First-principles data

Formula; Space group; Case; Method; Remark; Result
MgBe2Te2Se; P3m1; -; r²SCAN+rVV10; -; bulk modulus B 56 GPa
WTi20Sc6C26; Fm-3m; -; r²SCAN; -; volume 10.8 Å3/atom
Bi5Y3O12; I-43m; ion: O, by: vacancy, directions: 3; r²SCAN (on a learned potential's structures, which DFT didn't relax again where its forces were small, with any size correction from that potential's own relaxations); -; oxygen vacancy migration energy for three-dimensional diffusion 1.07 eV
Mo2NbO8F; P21/m; -; HSE06+D3; -; volume 12.6 Å3/atom
Nb12TiSe25; Pm; -; r²SCAN+rVV10; -; volume 26.0 Å3/atom
AlGaLi2O4; Imma; -; r²SCAN; -; enthalpy of formation -2.56 eV/atom
IrSbTe; Pmn21; -; r²SCAN+rVV10; -; calculated minimum direct band gap 1.11 eV
(210)-oriented Os2WNb5 surface; P-4m2; -; r²SCAN; -; surface energy σ 2.94 J m-2
NaAlSiSe4; I-4; (100) surface; r²SCAN; perhaps lowered by a distortion; surface energy σ 0.49 J m-2
Nb2Sc4C5; P-3m1; -; r²SCAN; -; "crystallographic density D_x 4.85 g cm⁻³; energy above the lowest-energy combination of other phases 72 meV per atom; E_coh 6.75 eV/atom; N(E_F) 0.26 per eV per atom"
ThCoGe; P63/mmc; -; r²SCAN with spin-orbit coupling in second variation; -; "MAE per unit volume K from r2SCAN -3.68 MJ/m³; r2SCAN MAE per magnetic atom -1.37 meV; orbital magnetic moment of the most magnetic atom (r2SCAN) 0.120 Bohr magnetons"
BiPt15Ti4; R-3m; -; r²SCAN; -; "crystallographic density D_x 17.40 g cm⁻³; energy above the lowest-energy combination of other phases 17 meV per atom; E_coh 6.07 eV/atom; N(E_F) 0.36 per eV per atom"
Gd7Cu16ZnO32; P1; -; r²SCAN+U; -; bulk modulus B 163 GPa
(110)-oriented NiV3 surface; Pm-3n; -; r²SCAN; -; surface energy σ 2.98 J m-2
La2BaTe4; I-42d; -; HSE06; -; calculated bandgap energy 1.88 eV
BaMgPd; P4/nmm; -; r²SCAN; -; volume 28.5 Å3/atom
Ir16CuSr7O48; C2; -; HSE06; -; calculated bandgap energy 0.69 eV
Sn2AlPt2NiHf3Li; Imm2; -; PBEsol; -; volume 18.0 Å3/atom
MgYTlS3; Cmcm; -; HSE06; -; calculated bandgap energy 3.14 eV
BeReLaB3; Cmmm; -; r²SCAN; -; "rigidity modulus 151 GPa; Young's modulus of elasticity 353 GPa"
Ga2Mg29Te32; P-42m; -; r²SCAN+rVV10; -; enthalpy of formation -0.95 eV/atom
Zr8B5AsN4; R-3m; -; r²SCAN; -; enthalpy of formation -1.40 eV/atom
bismuth sesquioxide (Bi2O3); P21212; -; r²SCAN; -; magnetic moment 0.00 μB per atom
Re2V2TaHf; Imm2; -; r²SCAN; -; enthalpy of formation -0.41 eV/atom